Simulation summary

| compound | system | theory | remark | result |
|---|---|---|---|---|
| amorphous SiO2 with 4.1 OH per nm² | etch step (*O)Si(OH)3 + H2O(g) → *OH + Si(OH)4(g) (H2O breaking the last Si-O back bond; once the site has reacted with 2 H2O), at the Si that starts bonded to O at 1.62, O at 1.63, O at 1.63 and O at 1.63 Å, whose 1.63 Å bond breaks, 1.45 nm² cell | transition-state theory on rev-vdW-DF2//r²SCAN+rVV10 | r2SCAN+rVV10 missed its lab check on barriers; a higher saddle may lie on the way; one patch of a glass that a learned potential made; one site of one small amorphous model; the surface is metastable, as it has a lower form | base-10 logarithm of the reaction rate in s⁻¹ per unoccupied site, starting from the gaseous reactant at 1 Torr and 25 °C -14.2; base-10 logarithm of the reaction rate in s⁻¹ per unoccupied site, starting from the gaseous reactant at 1 Torr and 250 °C -7.5; base-10 logarithm of the reaction rate in s⁻¹ per unoccupied site, starting from the gaseous reactant at 1 Torr and 600 °C -3.9; base-10 logarithm of the first-order rate constant in s⁻¹ for reaction of the adsorbed reactant at 25 °C -13.5; base-10 logarithm of the first-order rate constant in s⁻¹ for reaction of the adsorbed reactant at 250 °C -2.7; base-10 logarithm of the first-order rate constant in s⁻¹ for reaction of the adsorbed reactant at 600 °C 3.0 |
| Ge(100)-(2×1):Cl with one Cl per dimer atom | etch step (*Ge)2(*GeCl)GeCl + Br2(g) → (*Ge)2GeBrCl + *GeBrCl (Br2 breaking the Ge-Ge dimer bond), 1.28 nm² surface cell | transition-state theory on RPBE//r²SCAN+rVV10 | r2SCAN+rVV10 missed its lab check on barriers; a lower path may exist | base-10 logarithm of the reaction rate in s⁻¹ per unoccupied site, starting from the gaseous reactant at 1 Torr and 25 °C -15.8; base-10 logarithm of the reaction rate in s⁻¹ per unoccupied site, starting from the gaseous reactant at 1 Torr and 250 °C -8.2; base-10 logarithm of the reaction rate in s⁻¹ per unoccupied site, starting from the gaseous reactant at 1 Torr and 600 °C -4.0 |
| β-Si₃N₄(0001) substrate with reactive-site densities of 6.0 NH₂/nm² and 6.0 NH/nm² | reaction N-BCl2* + N2H4 → N-BCl(NHNH2)* + HCl (co-reactant's ligand exchange; following N-H* + BCl3 → N-BCl2* + HCl; the grafted B is bonded to one NH of the surface), 1.50 nm² surface cell | transition-state theory on r²SCAN+rVV10 | this method missed its lab check on barriers; the products lie above the transition state | log₁₀ of the rate of crossing the barrier from the gas, per free site, in s⁻¹, at p = 1 Torr and T = 400 °C 4.3; log₁₀ of the first-order rate constant for reaction from the adsorbed state, in s⁻¹, at 100 °C 5.6; log₁₀ of the first-order rate constant for reaction from the adsorbed state, in s⁻¹, at 200 °C 7.2; log₁₀ of the first-order rate constant for reaction from the adsorbed state, in s⁻¹, at 300 °C 8.2; log₁₀ of the first-order rate constant for reaction from the adsorbed state, in s⁻¹, at 400 °C 8.9 |
| hydrogen-passivated Si₀.₅Ge₀.₅(100)-2×1 surface with a single H bonded to every dimer atom | etch step (*Ge)(*GeH)(*Si)SiF + HF(g) → (*GeH)(*Si)SiF2 + *GeH (HF breaking the Si-Ge back bond), initial d(Si–F) = 1.61 Å, d(Si–Si) = 2.36 Å, d(Si–Ge) = 2.39 and 2.46 Å at the reacting Si, 2.39 Å bond cleaved, 1.22 nm² supercell | transition-state theory on r²SCAN+rVV10 | this method missed its lab check on barriers; one random arrangement of the alloy | base-10 logarithm of the reaction rate in s⁻¹ per unoccupied site, starting from the gaseous reactant at 1 Torr and 25 °C -13.9; base-10 logarithm of the reaction rate in s⁻¹ per unoccupied site, starting from the gaseous reactant at 1 Torr and 250 °C -6.7; base-10 logarithm of the reaction rate in s⁻¹ per unoccupied site, starting from the gaseous reactant at 1 Torr and 600 °C -2.7; base-10 logarithm of the first-order rate constant in s⁻¹ for reaction of the adsorbed reactant at 25 °C -10.5; base-10 logarithm of the first-order rate constant in s⁻¹ for reaction of the adsorbed reactant at 250 °C -0.8; base-10 logarithm of the first-order rate constant in s⁻¹ for reaction of the adsorbed reactant at 600 °C 4.4 |
| Si(111), with one F on each top Si atom | etch step (*Si)3Si• + IF5(g) → (*Si)3SiF + IF4(g) (the dangling bond taking F from IF5), 1.15 nm² cell | transition-state theory on r²SCAN+rVV10 | this method missed its lab check on barriers; semilocal DFT tends to lower or remove radicals' barriers | log10 of the rate per vacant site in s⁻¹ for barrier crossing from the gas phase, 1 Torr and 250 °C 3.9; log10 of the rate per vacant site in s⁻¹ for barrier crossing from the gas phase, 1 Torr and 600 °C 3.3; log10 of the first-order rate constant in s⁻¹ for reaction of the adsorbed reactant at 25 °C 10.8; log10 of the first-order rate constant in s⁻¹ for reaction of the adsorbed reactant at 250 °C 11.7; log10 of the first-order rate constant in s⁻¹ for reaction of the adsorbed reactant at 600 °C 12.2 |
| 4H-SiC(11-20) with H on all other sites | reaction H(g) + Cl* → HCl(g) (abstraction by a radical) at a surface Si atom, neighbouring C site occupied by H, cell area 1.07 nm² | transition-state theory on HSE06-D3(BJ)//r²SCAN+rVV10 | r2SCAN+rVV10 missed its lab check on barriers | log₁₀ of the rate of crossing the barrier from the gas, per free site, in s⁻¹, at p = 1 Torr and T = 1100 °C 3.3; log₁₀ of the rate of crossing the barrier from the gas, per free site, in s⁻¹, at p = 1 Torr and T = 1350 °C 3.7; log₁₀ of the rate of crossing the barrier from the gas, per free site, in s⁻¹, at p = 1 Torr and T = 1600 °C 4.0 |
| H-covered AlN(0001) surface with (2×2) periodicity and N adatoms | reaction Al(CH3)3(g) + H* → Al(CH3)2* + CH4(g) (exchange with a surface group; the molecule's C atom bonds to the surface group's H atom, and the rest of the molecule stays on the surface) at a surface N adatom, 1.00 nm² surface cell | transition-state theory on RPBE//r²SCAN+rVV10 | not checked against measurements | log₁₀ of the rate of crossing the barrier from the gas, per free site, in s⁻¹, at p = 1 Torr and T = 1100 °C -3.9; log₁₀ of the rate of crossing the barrier from the gas, per free site, in s⁻¹, at p = 1 Torr and T = 1350 °C -3.3; log₁₀ of the rate of crossing the barrier from the gas, per free site, in s⁻¹, at p = 1 Torr and T = 1600 °C -2.8; log10 of the rate coefficient in s⁻¹ for the barrier crossing out of an intermediate at 1100 °C 7.8; log10 of the rate coefficient in s⁻¹ for the barrier crossing out of an intermediate at 1350 °C 8.6; log10 of the rate coefficient in s⁻¹ for the barrier crossing out of an intermediate at 1600 °C 9.1 |
| hydroxylated monoclinic HfO2(001), with 7.6 bridging OH per nm² | reaction O-H* + GaMe3 → O-GaMe2* + CH4 (first ligand exchange), 1.06 nm² supercell | transition-state theory on rev-vdW-DF2//r²SCAN+rVV10 | r2SCAN+rVV10 missed its lab check on barriers | base-10 logarithm of the forward reaction rate (s⁻¹ per vacant site) for the gaseous reactant at 1 Torr and 200 °C 4.3; base-10 logarithm of the forward reaction rate (s⁻¹ per vacant site) for the gaseous reactant at 1 Torr and 300 °C 3.5; base-10 logarithm of the forward reaction rate (s⁻¹ per vacant site) for the gaseous reactant at 1 Torr and 400 °C 3.0; log10 of the first-order rate constant in s⁻¹ for barrier crossing from the adsorbed state at 100 °C 7.1; log10 of the first-order rate constant in s⁻¹ for barrier crossing from the adsorbed state at 200 °C 8.3; log10 of the first-order rate constant in s⁻¹ for barrier crossing from the adsorbed state at 300 °C 9.2 |